K2AlF6 (P-3m1) by BEEF-vdW => DOS near EF (about ±0.2 eV) 1.558 states/eV per atom
Y3Sc3AuSi2 (P-62m) by HSE06 => DOS near EF (about ±0.2 eV) 1.104 states/eV per atom
BaCd4La (F-43m), at the lattice parameters of BaMg4La by r²SCAN => DOS near EF (about ±0.2 eV) 0.737 states/eV per atom, ħω_p (directional average) 3.739 eV, orientation-averaged ρλ product 18.44 10⁻¹⁶ Ω m²
Zr2CuAs4 (P-4m2), -0.75% (001) biaxial strain by HSE06 => DOS near EF (about ±0.2 eV) 0.160 states/eV per atom, energy difference ΔE with respect to the unstrained lattice 1.276 meV atom⁻¹, mean in-plane stress (negative in compression) -1.576 GPa
VAu2 (I4/mmm) by r²SCAN (remark: not the ground state) => DOS near EF (about ±0.2 eV) 0.643 states/eV per atom, mean Fermi velocity ⟨vF⟩ 3.487 10⁵ m/s, spin polarization near the Fermi level 54.05 %, maximum local spin moment 2.124 μ_B
Hg4Cu (I4/mmm) by HSE06 => DOS near EF (about ±0.2 eV) 0.322 states/eV per atom
Zr5Si (R32) by r2SCAN+rVV10 => DOS near EF (about ±0.2 eV) 0.826 states/eV per atom
V3Cu (Cmmm) by SCAN+rVV10 => DOS near EF (about ±0.2 eV) 0.891 states/eV per atom, mean Fermi velocity ⟨vF⟩ 3.401 10⁵ m/s
Zr2Ru3Si (R-3m) by LDA => DOS near EF (about ±0.2 eV) 0.983 states/eV per atom
Pd (Fm-3m), +1.6% biaxial strain in the (110) plane by AM05 => DOS near EF (about ±0.2 eV) 2.227 states/eV per atom, mean Fermi velocity ⟨vF⟩ 2.951 10⁵ m/s, ħω_p (directional average) 7.395 eV, orientation-averaged ρλ product 4.162 10⁻¹⁶ Ω m², energy difference ΔE with respect to the unstrained lattice 6.195 meV atom⁻¹, mean in-plane stress (negative in compression) 4.407 GPa [measured: unstrained Pd (Fm-3m): plasma energy 5.5 eV]
VNbW2C2 (Pm) by HISS => DOS near EF (about ±0.2 eV) 0.352 states/eV per atom
TaNi2Si2 (I4/mmm) by MS-PBEl => DOS near EF (about ±0.2 eV) 0.473 states/eV per atom